Calculated properties

When ordered Sc0.5Ga0.25Al0.25N (I-4) (+1.6% biaxial strain in the (001) plane) is calculated with BEEF-vdW, the calculated minimum vertical band gap is 3.097 eV.
We ran hybrid DFT (HSE06) on Li7TaO6 (R3) (-2.25% biaxial strain in the (11-20) plane, other dimensions held) and found that its calculated minimum vertical band gap is 6.428 eV.
We ran CAM-B3LYP on Li2NaInCl6 (R3) and found that its calculated minimum vertical band gap is 8.117 eV.
When N3WY (Pm) (+2.4% biaxial strain in the (001) plane) is calculated with GLLB-SC, the calculated minimum vertical band gap is 2.319 eV.